Computed values

## cubic AlAs, -2% uniaxial strain along [111]
PBE results
lowest optical phonon at the zone centre (negative if imaginary): 348.6 cm⁻¹
mean electronic relative permittivity: 9.481
lab value: unstrained AlAs (zincblende, F-43m): electronic permittivity 8.48

## Ga3O4Cl (P4/mmm)
MACE-MPA-0 (machine-learned potential) results
lowest optical phonon at the zone centre (negative if imaginary): -183.2 cm⁻¹

## rhombohedral GeTe
PBEsol results
lowest optical phonon at the zone centre (negative if imaginary): 74.06 cm⁻¹

## Al2CuNi (P4/mmm, no. 123), -4.5% biaxial strain in the (110) plane, other dimensions held
MACE-MPA-0 (machine-learned potential) results
lowest optical phonon at the zone centre (negative if imaginary): 159.8 cm⁻¹

## SnS, two-dimensional crystal, +3% biaxial strain in its plane
PET-OMat-S (machine-learned potential) results
lowest optical phonon at the zone centre (negative if imaginary): 54.18 cm⁻¹

## ScY (P-6m2, no. 187)
PBE results
lowest optical phonon at the zone centre (negative if imaginary): 111.6 cm⁻¹

## AuSbMo2O8 (P2, no. 3)
MACE-MPA-0 (machine-learned potential) results
lowest optical phonon at the zone centre (negative if imaginary): -154.4 cm⁻¹

## Se (P3121, no. 152), +3% biaxial strain in the (0001) plane
PBE+D3(BJ) results
lowest optical phonon at the zone centre (negative if imaginary): 117.2 cm⁻¹

## BiLiO3 (R-3c, no. 167), on the lattice of LiNbO3
PBE results
lowest optical phonon at the zone centre (negative if imaginary): -249.8 cm⁻¹

## MoBiN3 (P4mm, no. 99)
PET-OMat-S (machine-learned potential) results
lowest optical phonon at the zone centre (negative if imaginary): 42.79 cm⁻¹

## 1T-PdTe2, +1.2% biaxial strain in the (0001) plane
CHGNet 0.3.0 (machine-learned potential) results
lowest optical phonon at the zone centre (negative if imaginary): 75.74 cm⁻¹

## Mg2AlTaO6 (Fm-3m)
PBE results
lowest optical phonon at the zone centre (negative if imaginary): -307.0 cm⁻¹

## Cd4SSeTe2 (Pm, no. 6)
PET-OMAD-S (machine-learned potential) results
lowest optical phonon at the zone centre (negative if imaginary): 29.20 cm⁻¹

## HfO2 (P42/nmc), at 8 GPa
PET-MAD-S 1.6 (machine-learned potential) results
lowest optical phonon at the zone centre (negative if imaginary): 104.8 cm⁻¹

## Ti2CO2 (I-4m2, no. 119), at 6 GPa
PBEsol results
lowest optical phonon at the zone centre (negative if imaginary): 142.7 cm⁻¹

## Co4MgO5 (I-4, no. 82)
rigid-ion Morse (force field) results
lowest optical phonon at the zone centre (negative if imaginary): 161.0 cm⁻¹

## ilmenite-type ZnSnO3 (R-3)
PET-MAD-S 1.6 (machine-learned potential) results
lowest optical phonon at the zone centre (negative if imaginary): 121.3 cm⁻¹

## CdHgSTe (P3m1, no. 156)
PBEsol results
lowest optical phonon at the zone centre (negative if imaginary): 22.91 cm⁻¹

## Nb2VHfN4 (Pmm2, no. 25)
MACE-MPA-0 (machine-learned potential) results
lowest optical phonon at the zone centre (negative if imaginary): 99.81 cm⁻¹

## CoCl2, two-dimensional crystal, +1.2% biaxial strain in its plane
r²SCAN results
lowest optical phonon at the zone centre (negative if imaginary): 157.3 cm⁻¹

## GaInAl2O6 (P-6m2, no. 187)
MACE-MPA-0+D3(BJ) (machine-learned potential) results
lowest optical phonon at the zone centre (negative if imaginary): -213.8 cm⁻¹

## Al4P3As (Amm2, no. 38), +1% biaxial strain in the (001) plane
PBE results
lowest optical phonon at the zone centre (negative if imaginary): 89.34 cm⁻¹
mean electronic relative permittivity: 8.497
long-wavelength refractive index (mean over directions): 2.915

## TiZrS4 (P-3m1, no. 164), +5.4% shear strain between [0001] and [1-100]
optB88-vdW results
lowest optical phonon at the zone centre (negative if imaginary): -73.30 cm⁻¹

## zinc-blende BP (F-43m), +3% uniaxial strain along [111]
GFN1-xTB (tight binding) results
lowest optical phonon at the zone centre (negative if imaginary): 740.6 cm⁻¹

## hexagonal CrSi2
PET-OMAD-S (machine-learned potential) results
lowest optical phonon at the zone centre (negative if imaginary): 192.5 cm⁻¹

## rocksalt InN, +0.75% biaxial strain in the (001) plane
GFN1-xTB (tight binding) results
lowest optical phonon at the zone centre (negative if imaginary): 241.2 cm⁻¹

## TaNbCN (Pmm2)
PET-OMat-S (machine-learned potential) results
lowest optical phonon at the zone centre (negative if imaginary): 138.4 cm⁻¹

## AlInN2 (P3m1, no. 156), +1.6% biaxial strain in the (0001) plane, other dimensions held
PBEsol results
lowest optical phonon at the zone centre (negative if imaginary): 147.3 cm⁻¹

## KI (P63/mmc, no. 194), at 2 GPa
MACE-MPA-0 (machine-learned potential) results
lowest optical phonon at the zone centre (negative if imaginary): 54.72 cm⁻¹

## C11b CuHf2, +1.6% biaxial strain in the (001) plane
r²SCAN results
lowest optical phonon at the zone centre (negative if imaginary): 120.7 cm⁻¹

## VNaSeS (P-6m2, no. 187)
LDA results
lowest optical phonon at the zone centre (negative if imaginary): 53.28 cm⁻¹

## GeS (R3m, no. 160), -3% biaxial strain in the (0001) plane
rev-vdW-DF2 results
lowest optical phonon at the zone centre (negative if imaginary): 161.7 cm⁻¹